Simulation summary

A sheet of TaSSe (+4% biaxial strain in its plane) was studied in r²SCAN (remark: doubtful), where its work function equals 5.91 eV.
ZrSi3O8 (space group C2) (at 9 GPa) was studied in PBEsol, where its calculated band gap equals 3.20 eV.